Simulation summary

trigonal FeI2 [P-3m1], 2D sheet, 3-layer by DFT (LDA) (remark: not the ground state) => work function Φ 5.03 eV
(001)-oriented monoclinic Ni3Zn2Sn2 surface [C2/m], 14.1 Å slab by DFT (PBEsol) => work function Φ 4.31 eV
(110)-oriented tetragonal RuIr surface [P4/mmm], 5.7 Å slab by DFT (PBE) => work function Φ 4.78 eV
ZnSiS3, 2D sheet by PBE+D3(BJ) (remark: doubtful) => work function Φ 6.35 eV
SnSSe, substitutional As impurity at the Se site in a sheet, 14.3% As-doped by DFT (PBE) (remark: doubtful) => work function Φ 5.77 eV
(110)-oriented fluorite-type Al2Cu surface, 8.1 Å slab by rev-vdW-DF2 => work function Φ 4.69 eV
NaY2ScS4 [C2/m], (010) surface, 3.9 Å film by DFT (PBE) => work function Φ 2.57 eV
AuS, (10-10) film, about 10 Å thick, with Te for the outermost S by DFT (PBEsol) => work function Φ 5.09 eV
Sc4AlInN6 [Pmmn], (010) surface, 4.7 Å film by DFT (PBE) => work function Φ 3.16 eV
(010)-oriented monoclinic Ag2PdSn surface [P2_1/m], 4.7 Å slab by DFT (PBEsol) => work function Φ 4.50 eV
monoclinic TaWS4 [Cm], 2D sheet, 3-layer by rVV10 => work function Φ 5.96 eV
(100)-oriented tetragonal K5Ba2Sb3 surface [I4/mmm], 8.7 Å slab by DFT (PBEsol) => work function Φ 2.54 eV